With r2SCAN on r2SCAN+rVV10 geometries, we obtain for a surface F atom (bonded to 2 Hf; 3.0 Å below the adsorbate-free surface's top heavy atom) beside intact adsorbed ZrCp(NMe2)3 on fluorinated monoclinic HfO2(-111), with 18.3 F per nm² (coverage 0.76 per nm²) (remark: the surface is metastable, as it has a lower form; partly dissociated, with a bond stretched by over 18%; a bond of the surface opens) a ground-state partial charge on F from Bader analysis of -0.75 e and a Bader charge of F with the core hole (hole charge included) of -0.02 e.
Calculations on a surface F atom (bonded to Al; level with the adsorbate-free surface's top heavy atom; one of 3 alike) beside intact adsorbed ZrCl4 on AlN(0001) surface with three F atoms per four surface Al atoms (adsorbate coverage of 1.00 per nm²) with r2SCAN on r2SCAN+rVV10 geometries (remark: the slab has an unscreened polarization field; a bond of the surface opens) yield a ground-state partial charge on F from Bader analysis of -0.85 e, a Bader charge of F with the core hole (hole charge included) of -0.01 e and a difference between the highest and lowest initial-state F 1s shifts of like atoms of 0.21 eV.
With r2SCAN on r2SCAN+rVV10 geometries, we obtain for an F atom (in F5Mo; bonded to Mo; one of 2 alike) of reacted MoF6 (split into F5MoO (with O from the slab, on In) and F (on In)) on bare (111) slab of bixbyite-phase In2O3 (adsorbate coverage of 0.56 per nm²) (remark: other products may be lower; less sure, as electrons probably drifted into a level that the hole pulls down) a Bader charge of F with the core hole (hole charge included) of 0.06 e and a ΔN_Bader of the adsorbate (core-hole state minus ground state, overestimates charge transfer) of 0.44.
Calculations on an F atom (in F5W; bonded to W; F-W 1.83 Å; one of 3 alike) of the adsorbed product of the step WF6 → WF5* + F* on bare GaN(10-10) (coverage 1.01 per nm²) with r2SCAN on r2SCAN+rVV10 geometries (remark: the product may have lower forms) yield a ground-state partial charge on F from Bader analysis of -0.57 e and a difference between the highest and lowest initial-state F 1s shifts of like atoms of 0.73 eV.
Calculations on interstitial F (F(i)) diffusion in ditungsten carbide [No. 162] (at the top of the highest barrier on the 3D diffusion pathway, 4 W and 3 C neighboring F) with r2SCAN yield a Bader charge on F of -0.79 e and a V_Bader(F) of 7.5 Å3.
Calculations on an F atom (in C5HF6O2; bonded to C; one of 5 alike) of reacted hexafluoroacetylacetone (enol) (split into C5HF6O2 (on Y) and H (on O)) on bare (111) slab of bixbyite-phase Y2O3 (adsorbate coverage of 0.52 per nm²) with r2SCAN on r2SCAN+rVV10 geometries (remark: other products may be lower) yield a ground-state partial charge on F from Bader analysis of -0.66 e, a Bader charge of F with the core hole (hole charge included) of 0.07 e, a ΔN_Bader of the adsorbate (core-hole state minus ground state, overestimates charge transfer) of 0.12 and a difference between the highest and lowest initial-state F 1s shifts of like atoms of 0.08 eV.
With r2SCAN, we obtain for interstitial F in Ta2C [P-3m1] (most stable site, F next to 4 Ta) a Bader charge on F of -0.85 e and a V_Bader(F) of 7.6 Å3.
With r2SCAN on r2SCAN+rVV10 geometries, we obtain for an F atom (bonded to Cl; accepting an H bond from O) of intact adsorbed ClF3 on hydroxylated (0001) surface of wurtzite ZnO with 5.6 bridging OH groups per nm² (adsorbate coverage of 0.92 per nm²) (remark: the slab has an unscreened polarization field; partly dissociated, with a bond stretched by over 18%; at best metastable, as a reacted form is lower; a bond of the surface opens) a ground-state partial charge on F from Bader analysis of -0.57 e.
Calculations on an F atom (in F5W; bonded to W) of the adsorbed product of the step O-H* + WF6 → O-WF5* + HF on amorphous Al2O3 with 7.2 OH groups/nm² (adsorbate coverage of 0.90 per nm²) with r2SCAN on r2SCAN+rVV10 geometries (remark: one small patch, and a learned potential made the glass; the surface is metastable, as it has a lower form; the product may have lower forms) yield a ground-state partial charge on F from Bader analysis of -0.61 e.
With r2SCAN on r2SCAN+rVV10 geometries, we obtain for a surface F atom (bonded to Si, and to Al of the adsorbate; level with the adsorbate-free surface's top heavy atom) beside intact adsorbed AlMe2(OiPr) on F-terminated Si(100)-(2×1) (one F per dimer atom) (adsorbate coverage of 0.85 per nm²) (remark: at best metastable, as a reacted form is lower) a ground-state partial charge on F from Bader analysis of -0.92 e and a Bader charge of F with the core hole (hole charge included) of -0.13 e.
With r2SCAN, we obtain for one fluorine atom introduced into the amorphous Ta75Si25 structure (single cell, lowest-energy site, Ta neighbors at 2.06, 2.18, 2.21 and 2.25 Å) (remark: a most stable site has a host atom moved to another place, and a lower one may have been missed; a learned potential made the glass) a F Bader charge of -0.83 e, a partial atomic volume Ω_F (rough estimate) of 9.9 Å3 and a maximum atomic displacement in the host (occurring for Si) of 4.60 Å.
Calculations on an F atom (bonded to C; F-C 1.35 Å; one of 2 alike) of intact adsorbed hexafluorobutadiene on bare, distorted (100) surface of cubic TaN (adsorbate coverage of 0.65 per nm²) with r2SCAN on r2SCAN+rVV10 geometries (remark: the thin slab distorts; the surface is metastable, as it has a lower form; at best metastable, as a reacted form is lower) yield a ground-state partial charge on F from Bader analysis of -0.65 e, a Bader charge of F with the core hole (hole charge included) of 0.01 e, a ΔN_Bader of the adsorbate (core-hole state minus ground state, overestimates charge transfer) of 0.63 and a difference between the highest and lowest initial-state F 1s shifts of like atoms of 0.21 eV.
With r2SCAN on r2SCAN+rVV10 geometries, we obtain for an F atom (bonded to 3 La of the surface) of reacted HF (split into F (on La) and H (on O)) on clean (0001) surface of hexagonal La2O3 (adsorbate coverage of 0.83 per nm²) (remark: other products may be lower; a little less sure, as it converged slowly) a Bader charge of F with the core hole (hole charge included) of -0.04 e and a ΔN_Bader of the adsorbate (core-hole state minus ground state, overestimates charge transfer) of 0.21.
With r2SCAN on r2SCAN+rVV10 geometries, we obtain for an F atom (bonded to Al of the surface; one of 3 alike) of reacted SF6 (split into F3S (with no bond to the surface) and 3 × F (on Al)) on pristine aluminum (111) substrate (adsorbate coverage of 0.91 per nm²) (remark: other products may be lower) a ground-state partial charge on F from Bader analysis of -0.88 e, a Bader charge of F with the core hole (hole charge included) of -0.09 e, a ΔN_Bader of the adsorbate (core-hole state minus ground state, overestimates charge transfer) of 0.41 and a difference between the highest and lowest initial-state F 1s shifts of like atoms of 0.50 eV.
Calculations on an F atom (bonded to 3 Co of the surface; one of 2 alike) of the adsorbed product of the step WF5* → WF4* + F* (earlier: WF6 dissociates at its bond to F) on pristine cobalt (0001) substrate (adsorbate coverage of 1.19 per nm²) with r2SCAN on r2SCAN+rVV10 geometries (remark: the product may have lower forms) yield a ground-state partial charge on F from Bader analysis of -0.68 e, a Bader charge of F with the core hole (hole charge included) of -0.04 e and a ΔN_Bader of the adsorbate (core-hole state minus ground state, overestimates charge transfer) of 0.47.
With r2SCAN on r2SCAN+rVV10 geometries, we obtain for an F atom (in F5W; bonded to W; accepting an H bond from O; one of 4 alike) of the adsorbed product of the step O-H* + WF6 → O-WF5* + HF on 4H-SiC(0001):OH (all top Si atoms singly terminated) (adsorbate coverage of 1.02 per nm²) (remark: an idealized termination; the product may have lower forms) a ground-state partial charge on F from Bader analysis of -0.63 e and a difference between the highest and lowest initial-state F 1s shifts of like atoms of 0.24 eV.
With r2SCAN on r2SCAN+rVV10 geometries, we obtain for an F atom (in F4Mo; bonded to Mo, and to Ta of the surface; one of 4 alike) of reacted MoF6 (split into F4Mo (on Ta) and 2 × F (on Ta)) on bare Ta(110) (coverage 0.81 per nm²) (remark: other products may be lower) a ground-state partial charge on F from Bader analysis of -0.72 e, a Bader charge of F with the core hole (hole charge included) of -0.05 e, a ΔN_Bader of the adsorbate (core-hole state minus ground state, overestimates charge transfer) of 0.60 and a difference between the highest and lowest initial-state F 1s shifts of like atoms of 0.21 eV.
With r2SCAN on r2SCAN+rVV10 geometries, we obtain for an F atom (in CF; bonded to C) of reacted CF2 (split into CF (on O and Zr) and F (on Zr)) on bare monoclinic ZrO2(-111) (coverage 0.75 per nm²) (remark: other products may be lower) a ground-state partial charge on F from Bader analysis of -0.66 e, a Bader charge of F with the core hole (hole charge included) of 0.05 e and a ΔN_Bader of the adsorbate (core-hole state minus ground state, overestimates charge transfer) of 0.36.
With r2SCAN on r2SCAN+rVV10 geometries, we obtain for an F atom (bonded to Si of the surface; one of 2 alike) of reacted SF6 (split into F3S (on Ge), F (on Ge) and 2 × F (on Si)) on bare Si0.5Ge0.5(100), with buckled dimers (p(2×2)) (coverage 0.82 per nm²) (remark: one random arrangement of the alloy; other products may be lower) a ground-state partial charge on F from Bader analysis of -0.85 e, a Bader charge of F with the core hole (hole charge included) of -0.05 e and a ΔN_Bader of the adsorbate (core-hole state minus ground state, overestimates charge transfer) of 0.15.
With r2SCAN, we obtain for the F(i) defect in ruthenium(IV) oxide [No. 136] (minimum-energy F site, neighbors: 3 Ru and 4 O, with O dislodged from host lattice sites) (remark: run without spin, though r2SCAN would give the crystal moments) a Bader charge on F of -0.58 e and a V_Bader(F) of 8.3 Å3.
With r2SCAN, we obtain for the Y(Ca)-F(i) complex in fluorite calcium fluoride (charge state 0) a Bader charge of one F atom 1.2 Å from the defect center of -0.83 e, an average Bader charge of 4 F atoms 2.0 Å from the defect center of -0.83 e, an average Bader charge of 2 Ca atoms 3.0 Å from the defect center of 1.70 e, an average Bader charge of 3 F atoms 3.2 Å from the defect center of -0.84 e, a Bader charge of one F atom 3.3 Å from the defect center of -0.84 e and an average Bader charge of 4 F atoms 3.4 Å from the defect center of -0.84 e.
With r2SCAN, we obtain for cleavage along a (100) plane decorated with F interstitials in copper [No. 225] (3.92 F atoms/nm² (1 per 4 primitive surface cells), charge-neutral supercell, cleaved between atomic layers 1.79 Å apart, F on the relaxed cleavage surface) a Bader charge on F of -0.74 e, a shortest F-Cu interatomic distance of 2.182 Å and a height of fluorine relative to the outermost substrate atom of 1.22 Å.
With r2SCAN, we obtain for F on O's site next to Sb on Ge's site in rutile GeO2 [P42/mnm] (charge 0, atom: F with 2 Ge at 1.88 to 1.95 Å, 1 Sb at 2.35 Å and 3 O at 2.37 to 2.43 Å, part of the defect) a ground-state q_Bader(F) of -0.80 e.